| formula | space group | system | method | remark | result |
|---|---|---|---|---|---|
| monoclinic HfO2 | - | Ti-N pair (Ti_Hf–N_i), charge 0, spin 1/2, about C1 symmetry, nucleus: O with 1 Ti at 2.04 Å and 2 Hf at 2.04 Å, 2.61 Å from the atom with the most spin | DD-PBE0 on HSE06 geometries | this charge is never the stable one; the sign means little, as η is near 1 | ¹⁷O quadrupole coupling constant -1.36 MHz |
| alpha-Al2O3 | R-3c | C on Al's site next to Zn on Al's site, charge -1, spin 1/2, about C1 symmetry, nucleus: O with 1 C at 1.40 Å and 3 Al at 1.97 to 2.12 Å, 1.4 Å from the atom with the most spin | r²SCAN on HSE06 geometries | - | ¹⁷O quadrupole coupling constant -8.64 MHz; Voronoi atomic spin population ρ 0.059 electrons |
| rutile GeO2 | P42/mnm | Si on Ge's site next to a vacancy of Ge, charge -3, spin 1/2, about C1 symmetry, nucleus: O with 1 Si at 1.80 Å and 1 Ge at 1.93 Å, with the most spin | DFT-HSE06 | the sign means little, as η is near 1 | ¹⁷O quadrupole coupling constant -13.0 MHz; η 0.98 |
| monoclinic ZrO2 | P2_1/c, #14 | Cd-on-Zr substitution, charge -1, spin 1/2, about C1 symmetry, nucleus: O with 2 Zr at 1.99 to 2.06 Å and 1 Cd at 2.16 Å, 2.77 Å from the atom with the most spin | r²SCAN on HSE06 geometries | this charge is never the stable one | ¹⁷O quadrupole coupling constant -1.47 MHz; Voronoi atomic spin population ρ 0.044 electrons |
| HfSiO4 | I4_1/amd, #141 | Al-F pair (Al_Si–F_O), charge -1, spin 1/2, about Cs symmetry, nucleus: O with 1 Si at 1.60 Å and 2 Hf at 2.14 to 2.18 Å, 2.14 Å from the atom with the most spin | DD-PBE0 on HSE06 geometries | this charge is never the stable one; the sign means little, as η is near 1 | ¹⁷O quadrupole coupling constant 2.85 MHz |
| β-Ga2O3 | C2/m, #12 | Ca-Fe pair (Ca_Ga–Fe_Ga), charge +1, spin 3/2, on the Ga site with 6 O at a mean 2.00 Å and the Ga site with 6 O at a mean 2.00 Å, about C1 symmetry, nucleus: O with 1 Fe at 1.91 Å and 3 Ga at 1.91 to 2.25 Å, 1.91 Å from the atom with the most spin | r²SCAN on HSE06 geometries | the ground state is unsure | ¹⁷O quadrupole coupling constant -5.09 MHz; Voronoi atomic spin population ρ -0.034 electrons |
| zincite (ZnO) | - | Ag-Ga pair (Ag_Zn–Ga_Zn), charge +1, spin 1/2, about C1 symmetry, nucleus: O with 3 Zn at 1.93 to 1.99 Å and 1 Ag at 2.08 Å, 2.08 Å from the atom with the most spin | r²SCAN on HSE06 geometries | - | ¹⁷O quadrupole coupling constant -1.78 MHz; Voronoi atomic spin population ρ 0.141 electrons |
| ordered Hf0.5Zr0.5O2 | Pc, #7 | Ga-vacancy pair (Ga_Hf–V_O), polar orthorhombic phase, Hf and Zr in alternate (001) planes, charge +2, spin 1/2, on the O site with 2 Hf and 1 Zr at a mean 2.11 Å, about C1 symmetry, nucleus: O with 1 Ga at 1.93 Å and 2 Zr at 2.12 to 2.25 Å, 2.64 Å from the atom with the most spin | r²SCAN on HSE06 geometries | - | ¹⁷O quadrupole coupling constant -2.78 MHz; Voronoi atomic spin population ρ 0.051 electrons |